DFT results

When RbAgMg₂Sb₂ [P4mm] is calculated with DFT-r2SCAN, the density of states within about 0.4 eV of the Fermi level is 0.162 states/eV per atom. When Ba₂SrLa₃Ca₆ [I4mm] ((110) plane strained biaxially by +3%) is calculated with DFT-HSE06, the density of states within about 0.4 eV of the Fermi level is 1.176 states/eV per atom, the energy relative to the unstrained cell is 5.730 meV/atom and the mean in-plane stress, positive in tension is 0.683 GPa. We ran rev-vdW-DF2 on CaIn2SiGe [C2/m] and found that its density of states within about 0.4 eV of the Fermi level is 0.175 states/eV per atom. We ran HSE03 on Zr₃Ti₆CN₂ [C2/m] and found that its density of states within about 0.4 eV of the Fermi level is 0.530 states/eV per atom. We ran r2SCAN+SOC on La₂NiZnB [P4/mmm] and found that its density of states within about 0.4 eV of the Fermi level is 0.754 states/eV per atom. We ran DFT-HSE06 on V₁₀InGa [C2/m] and found that its density of states within about 0.4 eV of the Fermi level is 0.547 states/eV per atom. We ran DFT-HSE06 on PdAlO₂ [R3̄m] and found that its density of states within about 0.4 eV of the Fermi level is 0.075 states/eV per atom. When Ta₂ZrCN₂ [Pm] is calculated with DFT-PBEsol, the density of states within about 0.4 eV of the Fermi level is 0.445 states/eV per atom and the highest zone-centre vibration of the computed cell is 725.0 cm⁻¹.